DFT results

crystal, method, remark, bond dissociation energy (BDE) at 0 K [eV]
the gas-phase dissociation HfF2(OH) → HfF2 + OH, ωB97M-V//ωB97X-D3(BJ), not checked against measurements; the spin-orbit correction may lower a closed shell slightly too much, 5.43
gas-phase dissociation HfF4(SMe2) → HfF4 + Me2S, ωB97M-V//ωB97X-D3(BJ), not checked against measurements, 0.77
removal of one chlorine atom from an isolated SiH2Cl molecule to leave SiH2, r2SCAN-D4//ωB97X-D3(BJ), not checked against measurements, 4.04
dissociation of gaseous Sn(SiH3)2 into Sn(SiH3) and SiH3, PBE0-D3(BJ)//ωB97X-D3(BJ), not checked against measurements, 2.20
the gas-phase dissociation CHClI2 → CHI2 + Cl, PBE0-D3(BJ)//ωB97X-D3(BJ), not checked against measurements, 3.05
fragmentation of SrBr into strontium and bromine atoms in the vapor phase, r2SCAN-D4//ωB97X-D3(BJ), not checked against measurements, 4.03
removal of one iodine atom from an isolated CaI2 molecule to leave CaI, PBE0-D3(BJ)//ωB97X-D3(BJ), not checked against measurements, 3.63
removal of one fluorine atom from an isolated SiF2Cl molecule to leave SiFCl, r2SCAN-D4//ωB97X-D3(BJ), not checked against measurements, 4.86